wurtzite gallium(III) nitride, V_N–Be_Ga pair, charge +1, spin 1/2, about C3v symmetry, nucleus: Ga with 4 N at 1.93 to 1.98 Å, 3.08 Å from the atom with the most spin, mean of 6 alike
functional: PBEsol on HSE06 geometries
remark: this charge is never the stable one
⁶⁹Ga quadrupole coupling constant: 9.99 MHz
integrated spin magnetization in the atom's Voronoi volume: 0.004 electrons

monoclinic gallia, Zn_Ga–Si_Ga pair, charge +1, spin 1/2, on the Ga site with 4 O at a mean 1.84 Å and the Ga site with 4 O at a mean 1.84 Å, about C1 symmetry, nucleus: Ga with 4 O at 1.81 to 1.91 Å, 1.91 Å from the atom with the most spin
functional: r2SCAN on HSE06 geometries
⁶⁹Ga quadrupole coupling constant: 26.1 MHz
integrated spin magnetization in the atom's Voronoi volume: -0.006 electrons